[ωB97X-D3(BJ)] the transition state of the gas-phase protolysis Cu(dmap)2 + CH3CH(CH3)OH → Cu(CH3CH(CH3)O)(dmap) + Hdmap, doublet path; Hdmap: 1-dimethylamino-2-propanol, dmap: 1-dimethylamino-2-propoxide: r_Cu–N (breaking bond) = 2.05 angstrom, Mayer bond order (MBO) of the Cu–N bond being broken = 0.78, r_H–O (breaking bond) = 1.32 angstrom, Mayer bond order (MBO) of the H–O bond being broken = 0.36, forming Cu–O bond length = 2.16 angstrom, Cu–O Mayer bond order (forming bond) = 0.34
[ωB97X-D3(BJ)] gas-phase silylation Cu(iPr-amd) + Si2Cl6 → Cu(SiCl3) + SiCl3N(C(CH3)(NCH(CH3)2))(CH(CH3)2), iPr-amd: N,N'-diisopropylacetamidinate: R_Cu–N (reacting bond in reactant 1) = 2.02 angstrom, MBO(Cu–N) for the reacting bond in the first reactant = 0.97, Cu partial charge in the first reactant (Hirshfeld scheme) = 0.36 e, silicon-silicon internuclear separation in the reacting bond of the second reactant = 2.31 angstrom, MBO of the reacting Si–Si bond in reactant 2 = 0.90, q(Si) (Hirshfeld, reacting atom of reactant 2) = 0.24 e
[ωB97X-D3(BJ)] gaseous Cu(nacnac)(C2H4)⁺, doublet, cation of: (N,N'-dimethyl-2,4-pentanediiminato)(ethylene)copper: Cu(center)–N(ligand) distance = 1.987 angstrom, Cu(center)–C(ligand) distance = 2.045 angstrom, C2H4-Cu-N angle = 131 degrees, ∠N–Cu–N = 99 degrees